formula	space group	case	functional	vacuum work function [eV]
Al2MgSi2(0001) surface	P-3m1	terminated by a half layer of Mg, with Si beneath	r2SCAN meta-GGA	3.0
CGeV3(010) surface	Cmcm	terminated by 2 V, with V beneath	r2SCAN meta-GGA	4.2